At the r2SCAN+rVV10 level, BiPtS3 (P3, no. 143) shows an E_form of -0.4 eV/atom. At the r2SCAN+rVV10 level, Cu5AlO3S (P1, no. 1) shows an E_form of -1.1 eV/atom. According to PBEsol, Li2CuScN2 (P-4m2, no. 115) has an E_form of -0.6 eV/atom. At the r2SCAN level, Zr3PtB3 (P2/m, no. 10) shows an E_form of -0.9 eV/atom. At the r2SCAN+rVV10 level, Bi2B6O9 (P321, no. 150) shows an E_form of -2.2 eV/atom. According to r2SCAN+U, AlMo2(BO3)3 (P-3c1, no. 165) has an E_form of -2.6 eV/atom. According to r2SCAN, LaNb3Ga2B4 (P-6m2, no. 187) has an E_form of -0.6 eV/atom. At the r2SCAN level, GaAl3O6 (R3) (no spin) shows an E_form of -3.0 eV/atom. According to r2SCAN, Ba2Sr2BeO5 (C2/m) has an E_form of -2.8 eV/atom. At the r2SCAN level, Hf3B (P-3m1, no. 164) shows an E_form of -0.4 eV/atom. At the r2SCAN+rVV10 level, CaMg4Te5 (C2/m, no. 12) shows an E_form of -1.2 eV/atom. At the r2SCAN level, CaFe2O4-type strontium scandate shows an E_form of -3.6 eV/atom.